Computed values

crystal  symmetry  system  functional  remark  result
AlB2P2Sb  P3m1  -  BEEF-vdW  -  volume 17.1 Å³/atom
CScTeY  No. 187  cell parameters taken from YScCSe  HISS  -  calculated band gap 0.00 eV
LuO₈Y₃  No. 8  -  PBEsol  doubtful  electron effective mass 1.29 m_e
BaSbSi  P-6m2  on the lattice of BaGeSi  r²SCAN  -  density of states within about 0.2 eV of the Fermi level 0.444 states/eV per atom; Drude plasma energy (mean over directions) 5.823 eV; Drude plasma energy (in the basal plane) 6.778 eV; Drude plasma energy (along c) 3.139 eV; resistivity times mean free path, ρλ (mean over directions) 13.66 10⁻¹⁶ Ω m²; resistivity times mean free path, ρλ (in the basal plane) 10.50 10⁻¹⁶ Ω m²